Computed values

At the HSE06+D3(BJ) level, a sheet of PbCdBr2I2 in C2/m (4 layers) shows a theoretical band gap E_g of 3.43 eV. At the TASK level, GeSiO4 in I41md shows a theoretical band gap E_g of 4.67 eV.